Formula	Space group	System	Method	Remark	Result
amorphous In-Ga-Zn oxide (In:Ga:Zn = 4:2:3)	-	O atom (bonded to 2 In and 1 Zn; to 2 In and 2 Zn without the defect; 1.64 Å from the defect) at interstitial H (charge -1; as a hydroxyl; nearest metals In at 2.6 Å, In at 2.8 Å, Zn at 2.8 Å, In at 2.9 Å and Zn at 3.0 Å)	r²SCAN	such values missed their lab check; a learned potential made the glass; it may ionize in a larger cell; metals trap two of the electrons, and in HSE06 such forms are almost never as stable as charge +1	¹⁷O quadrupolar coupling constant C_Q -3.35 MHz; η (EFG) 0.62
bulk In2O3 crystal	Ia-3	etch reaction 1/2 In2O3(s) + 3 HCl(g) + THF(g) → InCl3(THF)(g) + 1.5 H2O(g)	r²SCAN+rVV10	the last uptake includes an O atom's return to its site	overall reaction energy per removed atom -1.26 eV
α-quartz O2Si	-	Os_Si center, charge +1, spin 1/2, about C2 symmetry, nucleus: Os with 4 O at 1.80 to 1.83 Å, part of the defect and with the most spin	HSE06	-	net unpaired spin inside the atomic Voronoi polyhedron 0.634 electrons; net s-electron spin within the atom's projector augmented-wave sphere 0.023 electrons; spin-up minus spin-down p occupation in the atom's PAW sphere 0.003 electrons; d contribution to the site's PAW-sphere spin magnetisation 0.656 electrons; f-orbital spin population in the atom's PAW sphere -0.007 electrons
bare W(110)	-	ordered monolayer of the carboxylic acid C11H5F17O2 (R-COOH → RCOO* + ½ H2, R = 1H,1H,2H,2H-perfluorodecyl), 2.36 molecules per nm², 1 per cell	rev-vdW-DF2	this kind of calculation missed its lab check	film thickness from the topmost atom of the uncoated substrate to the topmost atom of the monolayer, ignoring hydrogen 11.5 Å
the gas-phase reaction [Ga(CF3)3]2 → 2 Ga(CF3)3	-	-	a collision-limit estimate on ωB97M-V//PBE0-D3(BJ)	not checked against measurements; the dimer is a loose pair	common logarithm of an upper bound on the high-pressure-limit rate constant in s⁻¹ at 200 °C 10.1; common logarithm of an upper bound on the high-pressure-limit rate constant in s⁻¹ at 300 °C 11.8; common logarithm of an upper bound on the high-pressure-limit rate constant in s⁻¹ at 400 °C 13.0
gaseous CH3CF2⁻	-	singlet, anion of: 1,1-difluoroethyl radical	ωB97X-D3(BJ)	-	Hirshfeld charge per F atom -0.24 e; charge from Hirshfeld population analysis on the C atom with no H attached -0.30 e; stockholder (Hirshfeld) charge on the CH3 group -0.21 e
cuprite Cu2O	-	Mg_Cu center, lowest-energy structure taken separately for each charge	DD-r²SCAN	the supercell may bias an open shell's anisotropy; not checked against measurements	algebraically smallest eigenvalue of P_ij, the elastic dipole tensor, in the 0 charge state (positive if the crystal expands) -8.9 eV; intermediate eigenvalue of the elastic dipole tensor in charge state 0 (positive for lattice expansion) -8.3 eV; maximum eigenvalue of the elastic dipole tensor P_ij for q = 0 (positive = expansive) -6.1 eV
monoclinic AlAu	P21/m, no. 11	Al excess of 0.2 at.%, monoclinic cell setting with β = 92°	PBEsol + dilute-defect thermodynamics	the same calculation in r2SCAN missed its lab check on diffusion in compounds; a lower path may exist	effective activation energy for diffusion via Au vacancies along the b axis at 300 °C (formation + migration) 1.26 eV; Q_eff ∥ b (300 °C, Al antisite-vacancy pair, formation + migration) 1.01 eV; Q_eff ∥ b (300 °C, Au antisite-vacancy pair, formation + migration) 3.96 eV; effective activation energy for divacancy-mediated diffusion along the b axis at 300 °C (formation + migration) 1.97 eV; sum of effective formation and migration energies for Al interstitial diffusion along b at 300 °C 1.61 eV
MgO	-	Gd_Mg center	DD-RSH-CAM	-	minimum Gd–O interatomic distance in charge state +1 2.22 Å; magnitude of the Gd displacement from its lattice site for defect charge +1 0.00 Å; minimum Gd–O interatomic distance in charge state 0 2.24 Å; magnitude of the Gd displacement from its lattice site for defect charge 0 0.01 Å
amorphous InGaZnO4 (a-InGaZnO4)	-	In atom (neighbours O at 2.08, 2.10, 2.12, 2.18 and 2.29 Å; nearest metal Ga at 3.12 Å), non-defective cell, melt-quench realization 1	LAK ΔSCF on r²SCAN geometries	not checked against measurements; a learned potential made the glass	In 3d XPS binding energy shift vs. the mean over In atoms in the defect-free film -0.24 eV
P–Ba pair (neutral atoms, isolated)	-	most stable electronic state found, E = 0 for the dissociated atoms	scalar-relativistic MP2	not checked against measurements	pair potential V(r) at r = 0.3 Å 5803.3 eV; pair potential V(r) at r = 0.35 Å 3930.6 eV; pair potential V(r) at r = 0.6 Å 890.7 eV; pair potential V(r) at r = 0.7 Å 539.6 eV; pair potential V(r) at r = 0.8 Å 345.7 eV; pair potential V(r) at r = 0.9 Å 235.2 eV
an adlayer of AlF on Al/Rh-terminated RhAl(110)	-	1.01 nm² cell	optB88-vdW//rev-vdW-DF2	not checked against measurements	average E_ads at 1.0 adsorbates/nm², negative for exothermic adsorption -2.82 eV; average E_ads at 4.0 adsorbates/nm², negative for exothermic adsorption -2.83 eV; average E_ads at 5.9 adsorbates/nm², negative for exothermic adsorption -2.81 eV; average E_ads at 7.9 adsorbates/nm², negative for exothermic adsorption -2.77 eV; average E_ads at 9.9 adsorbates/nm², negative for exothermic adsorption -2.63 eV; average E_ads at 10.9 adsorbates/nm², negative for exothermic adsorption -2.50 eV
an O vacancy in amorphous In-Ga-Zn oxide (In:Ga:Zn = 1:1:4)	-	156-atom sample no. 3	r²SCAN	a learned potential made the glass; not checked against measurements	long-range migration barrier from the lowest-energy site, charge state +2 1.40 eV
monoclinic HfO2	P21/c, no. 14	W_Hf center, charge -1, spin 3/2, about C1 symmetry, nucleus: Hf with 7 O at 2.04 to 2.24 Å, 3.41 Å from the atom with the most spin	r²SCAN on HSE06 geometries	-	net unpaired spin inside the atomic Voronoi polyhedron 0.007 electrons
amorphous In-Ga-Zn oxide (In:Ga:Zn = 3:1:2)	-	In atom (bonded to 6 O at 2.05 to 2.36 Å), defect-free, quenched sample 2	r²SCAN with semicore states	such values missed their lab check, which had only other elements; a learned potential made the glass	QCC C_Q for In-115 -239 MHz
antipolar orthorhombic (Pbca) HfO2 with Sc on 12.5% of the cation sites and F on 6.25% of the anion sites	-	stress-free, one quasi-random Hf28Sc4O60F4 cell	HSE06 on r²SCAN+rVV10 geometries	not checked against measurements	calculated bandgap energy (counting any defect levels) 6.06 eV